Calculated properties

Compound & System & Functional & Remark & Length of the new Si-O bond in the product [angstrom] \\
\hline
amorphous SiO$_{2}$ surface bearing 4.1 OH groups per nm² & reaction O-H* + SiH2(NEt2)2 → O-SiH2(NEt2)* + HNEt2 (SiH2(NEt2)2 = bis(diethylamino)silane), 1.45 nm² cell & r2SCAN+rVV10 & one patch of a glass that a learned potential made; the reference surface relaxed to a lower form; the slab has a lower form & 1.68 \\